First-principles data

With BEEF-vdW, we obtain for SrPb4O5 (C2/m) a calculated direct band gap of 0.772 eV.
With DD-r2SCANH, we obtain for NaCaYF6 (P3) a calculated direct band gap of 12.83 eV.
Calculations on In5AgSeS7 (R3m) with HSE06 yield a calculated direct band gap of 1.061 eV.
With AK13, we obtain for rhombohedral Be2Zn3S5 (R3m) (+1.2% [0001] uniaxial strain) a calculated direct band gap of 4.095 eV.
Calculations on monoclinic CI4 (C2/c) (at a pressure of 8 GPa) with RS-DDH yield a calculated direct band gap of 1.593 eV.
Calculations on monoclinic CuInBr4 (C2/m) (-1.2% (100) biaxial strain) with HSE06 (remark: doubtful: the differences between the cells may be largely numerical noise or rounding) yield a calculated direct band gap of 1.061 eV.
Calculations on SiC2N4 (Pn-3m) (+3% biaxial strain in the (001) plane) with HSE06 yield a calculated direct band gap of 5.609 eV, a strain energy per atom of -0.300 meV/atom and an average in-plane stress (tensile positive) of -0.131 GPa.
Calculations on orthorhombic NaAs3O4I2 (Amm2) with M06 yield a calculated direct band gap of 2.433 eV.
Calculations on monoclinic C12H12S4 (C2/m) (at a pressure of 4.5 GPa) with HSEsol yield a calculated direct band gap of 2.682 eV.
Calculations on orthorhombic PF3 (Ama2) (-0.75% (100) biaxial strain) with rev-vdW-DF2 yield a calculated direct band gap of 5.784 eV.
Calculations on tetragonal KLiCrO4 (I-4) (+1% (001) biaxial strain) with HSE06 yield a calculated direct band gap of 4.686 eV, a strain energy per atom of 0.258 meV/atom and an average in-plane stress (tensile positive) of 0.318 GPa.
Calculations on tetragonal Ba3GeS4 (P4/mmm) (fixed Ba3SnS4 cell) with PBEsol yield a calculated direct band gap of 1.364 eV.
Calculations on triclinic Zr2PdS6 (P-1) with r2SCAN+D3(BJ) yield a calculated direct band gap of 1.078 eV.
Calculations on pre-perovskite PbTiO3 (I4/m) (at 15 GPa) with r2SCAN yield a calculated direct band gap of 2.036 eV.
With HSE06+D3, we obtain for orthorhombic IF5 (Cmc21) (biaxially strained by +3% in the (001) plane, cell otherwise fixed) a calculated direct band gap of 6.685 eV, a strain energy per atom of 0.102 meV/atom and an average in-plane stress (tensile positive) of 0.438 GPa.
With HISS, we obtain for monoclinic C6H8N8O8 (C2/m) (at a pressure of 3 GPa) a calculated direct band gap of 2.014 eV.